r2SCAN on r2SCAN+rVV10 geometries run on bare monoclinic HfO2(001), surface Hf atom (bonded to 5 O, and to O of the adsorbate; 0.8 Å below the adsorbate-free surface's top heavy atom; one of 2 alike) beside intact adsorbed O3, coverage 0.95 per nm² (remark: the surface is metastable, as it has a lower form; at best metastable, as a reacted form is lower; a bond of the surface opens) finished: net Bader charge of the hafnium atom in the ground state = 2.65 e, Bader charge of Hf with the core hole (hole charge included) = 2.78 e, full span of initial-state Hf 4f7/2 XPS shifts within the set of like atoms (highest − lowest) = 0.18 eV